DFT results

We ran transition-state theory with Eckart tunneling on ωB97M-V//ωB97X-D3(BJ) on the protolysis of Rh(C4H6)Cp with PH3 in the gas phase, yielding Rh(CH2CHCHCH2)(PH2) + CpH (remark: this method missed its lab check on rates) and found that its log10 of the rate constant in cm³ molecule⁻¹ s⁻¹ (100 °C, high-pressure limit) is -33.2, its log10 of the rate constant in cm³ molecule⁻¹ s⁻¹ (200 °C, high-pressure limit) is -29.0, its log10 of the rate constant in cm³ molecule⁻¹ s⁻¹ (300 °C, high-pressure limit) is -26.3 and its log10 of the rate constant in cm³ molecule⁻¹ s⁻¹ (400 °C, high-pressure limit) is -24.3.
We ran r2SCAN meta-GGA on an O atom (bonded to 1 In, 1 Ga and 2 Zn; to 1 Ga and 3 Zn without the defect; 2.42 Å from the defect) at an O vacancy with one H 3.5 Å away (charge -1; as H on metal; the missing O was bonded to 1 Ga and 3 Zn; the metals nearest to the vacant site are Zn at 1.5 Å, Ga at 1.7 Å, Zn at 2.0 Å, In at 3.3 Å and Ga at 3.5 Å) in amorphous multicomponent oxide with In, Ga and Zn cations in a mole ratio of 3:2:1 (remark: not checked against measurements; a learned potential made the glass; metals trap two of the electrons, and in HSE06 such forms are almost never as stable as charge +1; without the cell's charged background, about 0.2 eV higher per unit of positive charge; with the core hole its sign may differ) and found that its initial-state O 1s binding-energy shift (relative to its element's mean in the defect-free film) is -0.32 eV and its initial-state O 1s binding-energy shift (relative to the same atom without the defect) is 0.00 eV.
We ran r2SCAN meta-GGA on an O atom (bonded to 2 Ga; to 3 Ga without the defect; 3.11 Å from the defect) at an O vacancy (charge +2; the missing O was bonded to 2 Ga; nearest metals Ga at 2.5 Å, Ga at 2.9 Å, Ga at 3.2 Å, Ga at 3.4 Å and Ga at 3.6 Å) in amorphous Ga2O3 (remark: not checked against measurements; a learned potential made the glass; includes a lasting rearrangement of the glass; without the cell's charged background, about 0.2 eV higher per unit of positive charge; with the core hole its sign may differ) and found that its initial-state O 1s binding-energy shift (relative to its element's mean in the defect-free film) is -0.50 eV and its initial-state O 1s binding-energy shift (relative to the same atom without the defect) is -0.54 eV.
We ran r2SCAN meta-GGA on P trapped at a vacancy of Pt in PtAl2 (Fm-3m) (P next to 8 Al) (remark: rough, from a coarse k-mesh) and found that its relaxation volume is -0.1 Å³.
When the reaction Ti-O + NH3 → Ti-NH2 + H-O of one molecule with one Ti-O bond in a-SrTiO3 (for one 1.83 Å bond taken as typical, with O (coordinated to 2 Ti and 2 Sr, at 90°, 94° and 129° to the bond) displaced from the attacked Ti (5-fold coordinated by O)) is calculated with transition-state theory on r2SCAN+rVV10 (remark: not checked against measurements; a learned potential made the glass; other bonds change too; may be several orders of magnitude too high; the search is unsure in glasses with a metal; the attacked bond doesn't fully break; no tunnelling or back reaction), the log10 of the rate per bond in s⁻¹ (in equilibrium with the gas at 1 bar, 25 °C) is -23.5.
We ran r2SCAN+rVV10 on the reaction SiHCl* → SiCl* + H* (decomposition of an adsorbed fragment; the group's H moves to a surface Ge atom that is two bonds from its site) bridging the two atoms of one dimer (Ge and Ge) on otherwise adsorbate-free Si(001)(2×1) whose topmost atomic layer is Ge (lateral cell size 2.36 nm²) (remark: this method missed its lab check on barriers) and found that its activation barrier is 1.15 eV and its reverse barrier is 0.86 eV.
We ran r2SCAN meta-GGA on an interstitial Ir atom in α-alumina (R-3c) (most stable geometry for each charge state) (remark: the same atoms are lower as another defect; not checked against measurements) and found that its lowest principal value of the elastic dipole (positive if it expands the crystal) (charge +3, Fermi level at the valence band top) is 16.8 eV, its middle principal value of the elastic dipole (positive if it expands the crystal) (charge +3, Fermi level at the valence band top) is 16.8 eV and its highest principal value of the elastic dipole (positive if it expands the crystal) (charge +3, Fermi level at the valence band top) is 61.2 eV.
We ran rev-vdW-DF2 on Al(CH3)2Cl adsorbed on Al/Ni-terminated NiAl(110) precovered with 1.2 iPr-amd per nm² (1.64 nm² cell, iPr-amd: N,N'-diisopropylacetamidinate) (remark: this method missed its lab check on clean surfaces; the clean surface's cell may differ in width) and found that its change in adsorption energy from the clean surface (positive if weaker) is 0.24 eV.
We ran PBEsol ΔSCF on r2SCAN+rVV10 geometries on a C atom (in C6H17N2Si; bonded to 2 H and Si, and to Si of the surface) of reacted SiMe2(NMe2)2 (split into C6H17N2Si (on N and Si) and H (on N)) on clean β-Si3N4(0001) surface (adsorbed at an areal density of 0.67/nm²) (remark: its lab check passed, but had no case like this; the surface is metastable, as it has a lower form; other products may be lower) and found that its core-level C 1s binding energy (from the vacuum level of the adsorbate-free surface, calibrated to one measured line) is 289.42 eV.
When an N atom (bonded to H, C and Si, and to Hf of the surface; donating an H bond to O; one of 2 alike) of intact adsorbed SiH2(NHtBu)2 on clean (-111) face of HfO2 in the monoclinic phase (adsorbed at an areal density of 0.76/nm²) is calculated with HSE06 ΔSCF on r2SCAN+rVV10 geometries (remark: its lab check passed, but had no case like this; at best metastable, as a reacted form is lower), the core-level N 1s binding energy (from the vacuum level of the adsorbate-free surface, calibrated to one measured line) is 403.47 eV.
When the band of the Al-O stretch of O bonded to Al, C and Ga (mixed with the skeletal bend at O bonded to Al, C and Ga; one mode per cell) at the reacting site after the step O-AlMe(OiPr)* + H2O → O-Al(OH)(OiPr)* + CH4 (earlier: AlMe2(OiPr) monomer binds at O-H and loses Me as CH4) on InGaZnO4 (amorphous, surface OH: 6.9 nm⁻²) (A_cell = 1.2 nm²) is calculated with r2SCAN+rVV10 (remark: not checked against measurements; one small patch, and a learned potential made the glass; the product may have lower forms), the infrared intensity (per cell, field normal to the surface) is 2.2 km/mol.
When O2* → 2 O* on CO-precovered Ru(0001) (5.9 CO/nm²) (lateral cell area: 1.02 nm²) is calculated with harmonic transition-state theory on r2SCAN+rVV10//rev-vdW-DF2 (remark: the same calculation in rev-vdW-DF2 missed its lab check on clean surfaces' barriers; no saddle, as the path falls straight to the products), the log10 of the backward rate constant in s⁻¹ (300 °C, per site at unit coverages) is -20.6.
When vanadium (V, which isn't a vacancy) on Si's site next to interstitial F in 4H-SiC (P63mc) (4H polytype, charge +1, spin 1/2, on the quasi-cubic site of Si, about C1 symmetry, nucleus: V with 1 F at 1.85 Å, 4 C at 1.91 to 2.14 Å and 3 Si at 2.52 to 2.57 Å, part of the defect and with the most spin) is calculated with HSE06 hybrid DFT (remark: not checked against measurements; the sign means little, as η is near 1), the quadrupole coupling eQVzz/h of ⁵¹V is -5.17 MHz and the field-gradient asymmetry η is 0.96.
When the reaction OH* + MeSO3H → O3SMe* + H2O (surface group's replacement) on anatase TiO2(001) surface hydroxylated with 4.7 singly coordinated (terminal) OH per nm² (lateral cell area of 1.28 nm²) is calculated with ωB97M-V//r2SCAN+rVV10 (remark: not checked against measurements; a higher saddle may lie on the way; the saddle covers only a later part of the step; the saddle covers only part of the step), the reverse barrier (from the adsorbed products) is 0.09 eV.
We ran r2SCAN-D4//ωB97X-D3(BJ) on an intermediate of the gas-phase oxidative addition Rh(EtCp) + SiH2Cl2 → RhH(SiHCl2)(EtCp) (S = 1, with both the original and the newly formed bonds) (remark: not checked against measurements) and found that its enthalpy at 298 K relative to the separated reactants is -176.4 kJ/mol.
When randomly distributed Si vacancies in orthorhombic TiSi (titanium monosilicide) (Pnma) (3.1 per 100 lattice sites, i.e. 6% of the Si sublattice, ferromagnetic initialization, static lattice, directionally averaged) is calculated with PBEsol + Kubo-Greenwood (remark: may be somewhat high, as the method gives the perfect crystal a resistivity too; the host has few or slow carriers, so it may be off severalfold; relaxed without spin), the residual resistivity of one spin channel alone (spin parallel to the starting moments) is 280 μΩ cm and the residual resistivity of one spin channel alone (spin antiparallel to the starting moments) is 280 μΩ cm.